r2SCAN meta-GGA gives Pd2AlGe (space group #14) a mean distance from the Ge site to its 8 nearest neighbours of 2.632 Å.